Calculated properties

[r2SCAN] hcp Ni, uniaxially strained by +3% along [0001]: magnetization M = 0.70 μ_B/atom; vs measured: unstrained Ni (Fm-3m): saturation moment per atom = 0.62 μB (ground state)